Calculated properties

* fluorinated β-Ga2O3(010), with 11.6 F per nm², ligand transfer F* + PCl3 → Cl* + PFCl2, which hands Cl to a top Ga atom (originally bonded to 3 F and 2 O), 1.37 nm² cell: r²SCAN+rVV10 (remark: the surface is metastable, as it has a lower form) Bader charge of the reacting Ga atom at the transition state 2.00 e, Bader charge of the reacting F atom at the transition state -0.70 e, Bader charge of the reacting P atom at the transition state 1.65 e, Bader charge of the reacting Cl atom at the transition state -0.45 e
* bare GaN(10-10), reaction H2 → H* + H* (dissociative adsorption), 0.99 nm² cell: r²SCAN+rVV10 Bader charge of the reacting Ga atom at the transition state 1.59 e, Bader charge of the reacting N atom at the transition state -1.55 e
* clean GaAs(110) surface, etch step *AsH + HCl(g) → Cl (on 1 Ga) + *AsH-H (HCl splitting its H-Cl bond; once the site has reacted with 1 HCl), 1.35 nm² slab model: r²SCAN+rVV10 (remark: charges from the smooth valence density) Bader charge of the reacting Ga atom at the transition state 0.85 e, Bader charge of the reacting As atom at the transition state -0.23 e, Bader charge of the reacting Cl atom at the transition state -0.49 e, Bader charge of the reacting H atom at the transition state 0.15 e
* otherwise pristine mixed-dimer GaP(001)(2×4), reaction C2H5* + H* → C2H6(g) (recombinative desorption) at the two atoms of one dimer (Ga-C2H5 and P-H), lateral cell size 2.36 nm²: r²SCAN+rVV10 (remark: the surface rearranged as it relaxed; charges from the smooth valence density) Bader charge of the reacting Ga atom at the transition state 0.54 e, Bader charge of the reacting P atom at the transition state -0.73 e, Bader charge of the reacting H atom at the transition state 0.08 e, Bader charge of the reacting C atom at the transition state -0.29 e